Crystal, Space group, Method, Energy of formation [eV per atom]
CaO2Zn, "I41/amd, No. 141", PBEsol, -2.19
MoNb, "Pm-3m, No. 221", LDA, -0.13